- formation of Ru(acac)* and CH3C(O)CHC(CH2)O* from the adsorbed acetylacetonato complex Ru(CH3C(O)CHC(CH2)O)(acac) on Ru(10-11), acac: acetylacetonate: rev-vdW-DF2 (remark: this method puts whole depositions too far uphill; close to its periodic image, so may depend on the cell's size) reaction energy (each species adsorbed separately) -0.50 eV
- decomposition of surface-bound CH3C(O)2CHC(CH2)O to surface-bound CH3C(O)2CHC(CH)O and hydrogen adatom on Mo(110): optB88-vdW//rev-vdW-DF2 (remark: not checked against measurements) reaction energy (each species adsorbed separately) -0.18 eV
- the reaction CCHCHCHCCH2CH2CO* + O* → CCHCHCHCCHCH2CO* + OH* on Rh(111): RPBE//rev-vdW-DF2 (remark: not checked against measurements) reaction energy (each species adsorbed separately) 0.43 eV
- amorphous HfO2 with 6.7 OH per nm², carrying the product of Ru(dmbd)(CO)3 → Ru(dmbd)(CO)2* + CO, reaction Ru(dmbd)(CO)2* + H2 → Ru(dmbd)(CO)2(H2) (which leaves the surface), 1.19 nm² cell: r²SCAN+rVV10 (remark: not checked against measurements; one patch of a glass that a learned potential made; the precursor's own reaction is doubtful; the reference surface relaxed to a lower form) reaction energy (from the separated reactants to the adsorbed products) -0.06 eV, reaction energy (from the separated reactants to the separated products) 0.95 eV, desorption energy of the gaseous product 1.01 eV